Simulation summary

With r²SCAN+D4, we obtain for CsBiSTe (space group R3m) a mean electron mass of 0.19 electron masses.

Calculations on a two-dimensional (2D) nanosheet of monoclinic CaOBr (space group C2/m, No. 12) (layer count 2) with LDA yield a mean electron mass of 0.93 electron masses.

With LDA, we obtain for rhombohedral Li<sub>2</sub>TeI<sub>6</sub> (space group R-3, No. 148) a mean electron mass of 1.06 electron masses.

Calculations on Zr3Pd4Sb2As2 (space group I-42m) with r2SCAN yield a mean electron mass of 0.29 electron masses.

With r2SCAN, we obtain for Na3AgAl2B2S8 (space group C2) a mean electron mass of 0.33 electron masses.

Calculations on rhombohedral SnZrPb<sub>2</sub>O<sub>6</sub> (space group R3, No. 146) with BEEF-vdW yield a mean electron mass of 0.38 electron masses.

With PBEsol, we obtain for monoclinic LaNa<sub>2</sub>SbTeS<sub>3</sub> (space group Pm, No. 6) (remark: doubtful) a mean electron mass of 0.25 electron masses.

Calculations on SiO2 (space group P1) with PBEsol yield a mean electron mass of 0.59 electron masses. Experiment gives SiO2 (amorphous) an electron mass of 0.5 m_e (film, tunnelling effective mass, thermally grown thin oxide, Fowler-Nordheim tunnelling).